Calculated properties

Compound, Space group, System, Method, Result, measured
zincite (ZnO), -, biaxially strained by -0.8% in the (0001) plane, PBEsol, lowest Γ-point phonon frequency excluding acoustic modes (imaginary reported as negative) 85.23 cm-1; mean phonon thermal conductivity κ_ph at a temperature of 300 K 46.94 W/mK; basal-plane (⊥ c) lattice thermal conductivity at T = 300 K 43.72 W/mK; κ_L along the c axis at 300 K 53.36 W/mK; average κ_L at 300 K (isotopically pure) 52.27 W/mK, "unstrained ZnO (P63mc): thermal conductivity 54 W/(m K) (single crystal, along c, 300 K); unstrained ZnO (wurtzite, P63mc): thermal conductivity 60 W/(m K) (300 K), thermal conductivity 60 W/(m K) (in the basal plane)"
cubic MoAu, Pm-3m, -, PBE, average volume per atom 17.0 Å³/atom, -